Simulation summary

Task: estimate the r2SCAN+rVV10 result for a Sc dopant on an In site (Sc_In) in zinc-blende InP (F-43m).
Answer: shortest Sc–P bond length, q = 0 2.55 angstrom and displacement of Sc from the lattice site in charge state 0 0.09 angstrom